Computed values

compound, symmetry, case, method, strong optical absorption onset E_onset at 10 μm⁻¹ [eV], reflectance (589 nm) [%], real refractive index (589 nm), k at 589 nm, real refractive index (193 nm), k at 193 nm, lab value
gamma-TeO2, P212121, +1% uniaxial strain along [001], r2SCAN meta-GGA, 3.882, 15.25, 2.281, 0.000, 2.194, 1.312, unstrained TeO2 (P41212): refractive index 2.35
kesterite-type ZnCu2GeSe4, -, -, HSE06 hybrid DFT, 2.209, 27.83, 3.192, 0.344, 2.479, 1.545, -